Computed values

F_O in amorphous In-Ga-Zn-O (In:Ga:Zn = 1:4:1), O site, d(Ga–O) = 1.88, 1.89, 2.00 Å in the defect-free cell, E<sub>F</sub> = E<sub>CBM</sub>, chemical potentials from ½F<sub>2</sub> and ½O<sub>2</sub>
functional: hybrid DFT (HSE06)
remark: a learned potential made the glass; not checked against measurements; one site in one model; may include the glass's own relaxation; the ion has left its site, so it's more like an interstitial near a neutral vacancy; includes a lasting rearrangement of the glass
ΔE<sub>f</sub> (charge -1): 0.54 eV

interstitial O in a non-crystalline In-Ga-Zn mixed oxide (In:Ga:Zn = 1:2:1 by moles of metal), at a site where it rests at charge 0 as a peroxide ion, with O bonded to Ga at 1.91 Å, Zn at 1.94 Å, and O bonded to Ga at 1.87 Å, Fermi level at the conduction band minimum, against ½O2
functional: DD-PBE0
remark: a learned potential made the glass; not checked against measurements, and a related check on crystals missed; a single hole may be bound too weakly; one site in one model
ΔE<sub>f</sub> (charge -1): -0.37 eV

Ti(CH<sub>2</sub>)(CH<sub>3</sub>) on Al-terminated Al<sub>3</sub>Ti(110)
functional: optB88-vdW//rev-vdW-DF2
remark: the same calculation in rev-vdW-DF2 missed its lab check
energy of formation from Ti(s), CH<sub>4</sub>(g) and H<sub>2</sub>(g): 0.95 eV

cyclo[C(CH2CH3)(SiI2)CHCHCHCH] adsorbed on Ru/Si-terminated CsCl-type RuSi(110)
functional: r²SCAN+rVV10//rev-vdW-DF2
remark: the same calculation in rev-vdW-DF2 missed its lab check
formation energy (gas-phase reference states: CH<sub>4</sub>, SiH<sub>4</sub>, HI, H<sub>2</sub>): 3.86 eV

(CH<sub>3</sub>)<sub>3</sub>CNH adsorbate on Mo(321)
functional: optB88-vdW//rev-vdW-DF2
remark: the same calculation in rev-vdW-DF2 missed its lab check
formation energy relative to CH<sub>4</sub>(g), NH<sub>3</sub>(g) and H<sub>2</sub>(g): 0.53 eV

Mo(cyclo[CCHCHCHCHCH]) adsorbed on Mo/N-terminated β-Mo2N(001)
functional: r²SCAN+rVV10//rev-vdW-DF2
remark: the same calculation in rev-vdW-DF2 missed its lab check
energy of formation from Mo(s), CH<sub>4</sub>(g) and H<sub>2</sub>(g): 7.36 eV

F on O's site in amorphous InGaZnO4, at an O site originally bonded to Ga at 2.02 Å, In at 2.11 Å, In at 2.16 Å, In at 2.29 Å, Fermi level at the conduction band minimum, against ½F2 and ½O2
functional: HISS
remark: a learned potential made the glass; not checked against measurements; one site in one model
ΔE<sub>f</sub> (charge +1): -0.64 eV
ΔE<sub>f</sub> (charge -1): 1.97 eV

Sc(CH<sub>3</sub>NC(CH<sub>3</sub>)NCH<sub>2</sub>)/Al<sub>3</sub>Sc(111) (Al/Sc termination)
functional: r²SCAN+rVV10//rev-vdW-DF2
remark: the same calculation in rev-vdW-DF2 missed its lab check
formation energy (reference phases: Sc(s), CH<sub>4</sub>(g), NH<sub>3</sub>(g), H<sub>2</sub>(g)): 3.10 eV

CH3N(CH3)CHC(CH2)O adsorbed on Ni-terminated δ-Ni2Si(100) (axes b < a < c)
functional: rev-vdW-DF2
remark: this method missed its lab check
formation energy (gas-phase reference states: CH<sub>4</sub>, H<sub>2</sub>O, NH<sub>3</sub>, H<sub>2</sub>): 4.22 eV

cyclo[CH<sub>2</sub>CH<sub>2</sub>CH<sub>2</sub>CH<sub>2</sub>CH<sub>2</sub>CH] on Si-terminated C54 TiSi<sub>2</sub>(111)
functional: RPBE//rev-vdW-DF2
remark: the same calculation in rev-vdW-DF2 missed its lab check
energy of formation from CH<sub>4</sub>(g) and H<sub>2</sub>(g): 5.50 eV

CHNH2 adsorbed on Ru(10-15)
functional: r²SCAN+rVV10//rev-vdW-DF2
remark: the same calculation in rev-vdW-DF2 missed its lab check
formation energy relative to CH<sub>4</sub>(g), NH<sub>3</sub>(g) and H<sub>2</sub>(g): 0.37 eV

interstitial H<sub>2</sub> in amorphous In-Zn-O (In:Zn = 5:1), relative to H<sub>2</sub> in the gas phase, Fermi level at the CBM, averaged over positions next to voids
functional: DFT (r2SCAN)
remark: a learned potential made the glass; not checked against measurements
energy of formation at charge 0 with H<sub>2</sub> remaining intact: 0.13 eV

a-Al<sub>2</sub>O<sub>3</sub>/a-InGa<sub>3</sub>Zn<sub>2</sub>O<sub>8</sub> interface with a nearby oxygen vacancy, with the Fermi level at the a-InGa<sub>3</sub>Zn<sub>2</sub>O<sub>8</sub> VBM and O<sub>2</sub> molecules as reference state, 5.0 Å into a-InGa<sub>3</sub>Zn<sub>2</sub>O<sub>8</sub> from interface 2, bonds to 2 gallium and 2 zinc
functional: HISS
remark: one site in one model; not checked against measurements
ΔE<sub>f</sub>, charge state +1: 1.31 eV
ΔE<sub>f</sub>, charge state 0: 4.20 eV

ScI2 adsorbed on Sc/Si-terminated ScSi(010) (axes c < a < b)
functional: rev-vdW-DF2
remark: this method missed its lab check
energy of formation from Sc(s), HI(g) and H<sub>2</sub>(g): -5.05 eV

Ta(NH2)(HF)F3 adsorbed on N-terminated ε-TaN(10-11)
functional: RPBE//rev-vdW-DF2
remark: the same calculation in rev-vdW-DF2 missed its lab check
formation energy (reference phases: Ta(s), HF(g), NH<sub>3</sub>(g), H<sub>2</sub>(g)): -5.96 eV

SiIN(CH<sub>3</sub>)<sub>2</sub> on Si-terminated tetragonal MoSi<sub>2</sub>(112)
functional: optB88-vdW//rev-vdW-DF2
remark: the same calculation in rev-vdW-DF2 missed its lab check; some starts fell apart, so it may be short-lived
formation energy referenced to gas-phase CH<sub>4</sub>, NH<sub>3</sub>, SiH<sub>4</sub>, HI and H<sub>2</sub>: -0.61 eV

CCHCHC on Al-terminated θ-CuAl<sub>2</sub>(001)
functional: rev-vdW-DF2
remark: this method missed its lab check
energy of formation from CH<sub>4</sub>(g) and H<sub>2</sub>(g): 5.39 eV

cyclic C(CHCH)CHCHCHCH adsorbed on the Ir(211) surface
functional: rev-vdW-DF2
remark: this method missed its lab check
energy of formation from CH<sub>4</sub>(g) and H<sub>2</sub>(g): 5.35 eV

CH3CO adsorbed on Rh(211)
functional: rev-vdW-DF2
remark: this method missed its lab check
formation energy relative to CH<sub>4</sub>(g), H<sub>2</sub>O(g) and H<sub>2</sub>(g): 1.22 eV

interstitial O in a non-crystalline In-Ga-Zn mixed oxide (In:Ga:Zn = 2:3:1 by moles of metal), at a site where it rests at charge 0 as a peroxide ion, with O bonded to Ga at 1.91 Å, In at 2.13 Å, and O bonded to Zn at 2.05 Å, In at 2.25 Å, In at 2.62 Å, Fermi level at the conduction band minimum, against ½O2
functional: HISS
remark: a learned potential made the glass; not checked against measurements, and a related check on crystals missed; a single hole may be bound too weakly; one site in one model
ΔE<sub>f</sub> (charge -1): -0.03 eV

atomic Si adsorbed on Si-terminated Mo5Si3(110)
functional: r²SCAN+rVV10//rev-vdW-DF2
remark: the same calculation in rev-vdW-DF2 missed its lab check
energy of formation from SiH<sub>4</sub>(g) and H<sub>2</sub>(g): 0.06 eV

RhCl adsorbed on Si-terminated MnP-type RhSi(011) (axes b < a < c)
functional: RPBE//rev-vdW-DF2
remark: the same calculation in rev-vdW-DF2 missed its lab check; some starts fell apart, so it may be short-lived
energy of formation from Rh(s), HCl(g) and H<sub>2</sub>(g): -0.44 eV

CH<sub>3</sub>CH(CH<sub>3</sub>)O adsorbate on Ni(111)
functional: r²SCAN+rVV10//rev-vdW-DF2
remark: the same calculation in rev-vdW-DF2 missed its lab check
formation energy relative to CH<sub>4</sub>(g), H<sub>2</sub>O(g) and H<sub>2</sub>(g): 1.14 eV

F interstitial in amorphous In<sub>2</sub>O<sub>3</sub>, fluoride bridging three In atoms when the charge is -1, In–F bonds 2.17 Å, 2.26 Å and 2.55 Å long, E<sub>F</sub> at the conduction band bottom, F chemical potential taken from ½F<sub>2</sub>
functional: hybrid DFT (HSE06)
remark: a learned potential made the glass; not checked against measurements; one site in one model
ΔE<sub>f</sub> (charge -1): -2.76 eV